Computed values

| formula | space group | functional | unit cell dimension a [Å] | cell parameter along the c axis [Å] |
|---|---|---|---|---|
| Eu2FeSb2 | P6_3mc, no. 186 | PBE+U | 4.781 | 14.94 |